One He atom in a-SiCN:H with 39 at.% H (modeled as Si36N22C28H54) (in the limiting constriction of one cell, whose centre lies 1.96 Å from the nearest atom of the undistorted network, shortest contact 2.09 Å for He···H) was studied in rev-vdW-DF2 on r2SCAN+rVV10 geometries (remark: not checked against measurements; the glass is a bond-switching model), where its energy barrier for permeation from the gas phase to the highest saddle point on the most favourable path through the glass equals 0.11 eV and its migration barrier from the lowest-energy site to the highest saddle point on the most favorable path through the glass equals 0.15 eV.